Calculated properties

linear response in r2SCAN predicts that Al2 Nb3 (space group P4/mbm) has an electron-phonon mass enhancement parameter λ of 0.20.
linear response in r2SCAN predicts that S2 Sc4 Si1 (space group Cmc2₁) has an electron-phonon mass enhancement parameter λ of 0.38.